{"compound": "NaCuO2 (010)", "space_group": "C2/m", "system": "5.5 Å thick layer", "method": "DFT (PBE)", "average nearest-neighbor distance [Å]": 1.932, "height difference between the highest and lowest nuclei in the film [Å]": 4.255, "min. internuclear distance [Å]": 1.780}
{"compound": "delafossite LaCuO2", "space_group": "R-3m", "system": "(10-10) surface, 7.8 Å film", "method": "DFT (PBE)", "work function [eV]": 3.75}
{"compound": "CoCu2", "system": "(0001) slab, around 13 Å thick, {111} surface in the parent cubic setting, substitutional Au on the outermost Cu sites", "method": "DFT (PBE)", "average nearest-neighbor distance [Å]": 2.520, "distance between the outermost atomic planes [Å]": 11.27, "distance from a substituent to the closest unsubstituted atom of the slab [Å]": 2.877}
{"compound": "In2GaSb3", "space_group": "P3m1", "method": "PET-OMat-S (machine-learned potential)", "lowest Γ-point phonon frequency excluding acoustic modes (imaginary reported as negative) [cm^-1]": 25.06}
{"compound": "CaN2", "space_group": "I4/mmm", "system": "C substituting for N, 10% C", "method": "DFT (PBE)", "density of states within about 0.4 eV of the Fermi energy [states/eV per atom]": 0.437}
{"compound": "NaLiAg2In4S8", "space_group": "C2", "method": "DFT (PBEsol)", "mean nearest-neighbour (NN) distance of lithium for a coordination number of 4 [Å]": 2.477, "mean nearest-neighbour (NN) distance of sodium for a coordination number of 4 [Å]": 2.645}
{"compound": "molybdenite (MoS2)", "space_group": "P6_3/mmc", "system": "substitutional Sb impurity at the Mo site, Sb doping level: 12.5%", "method": "hybrid DFT (HSE06)", "calculated largest energy gap near the Fermi level [eV]": 0.293, "calculated gap between the highest occupied and lowest unoccupied levels [eV]": 0.000}
{"compound": "ordered Al0.5Ga0.5F3", "space_group": "R-3", "method": "DFT (PBE)", "transverse acoustic velocity v_T in polycrystalline form [km/s]": 3.706, "Debye temperature from elastic constants [K]": 522.1}
{"compound": "InAlSb2", "space_group": "P3m1", "system": "under -1% of biaxial strain in the (0001) plane", "method": "revTPSS", "calculated largest energy gap near the Fermi level [eV]": 0.641, "calculated gap between the highest occupied and lowest unoccupied levels [eV]": 0.641}
{"compound": "PtNiGeSi", "space_group": "P21/m", "method": "DFT (PBE)", "lattice constant a [Å]": 5.375, "unit-cell edge length b [Å]": 3.575, "unit cell dimension c [Å]": 6.093, "density [g/cm^3]": 10.05, "average nearest-neighbor distance [Å]": 2.387, "angle β between the conventional lattice vectors a and c [°]": 90.03}
{"compound": "Sn2GeSi", "space_group": "P3m1", "system": "Bi substituting for Sn (next to 4 Ge), 1 in 16", "method": "DFT (PBEsol)", "substitution energy E_sub [eV]": 0.76}
{"compound": "As2Sb2SeTe2S3", "system": "two-dimensional crystal", "method": "PBEsol+D3(BJ)", "remark": "doubtful: it includes the strain energy of another functional's geometry", "E_mix (reference: As2Sb2SeTe5 and As2Sb2SeS5 sheets of the same type) [meV atom⁻¹]": 48.34}